Simulation summary

Formula, System, Method, Bond length d(C-H) [Å], Bond length d(C-Al) [Å], "Height along the surface normal, measured from the adsorbate-free slab's topmost heavy atom [Å]"
bare Rh(111), "C atom (bonded to 3 H and Al) of intact adsorbed AlMe3, coverage 1.01 per nm²", r2SCAN+rVV10, 1.09, 1.95, 3.7